Calculated properties

Compound & Space group & System & Functional & Remark & N(E) within ~0.4 eV of E$_F$ [states/eV per atom] & Maximum spin magnetic moment on a single atom [μB] & Elastic strain energy [meV atom⁻¹] & Shear component of the stress tensor [GPa] \\
\hline
trigonal Co1 Ir1 Ni1 & P3m1, #156 & +1.5% shear strain between [0001] and [11-20] & PBEsol & doubtful & 1.406 & 1.604 & 1.022 & 1.825 \\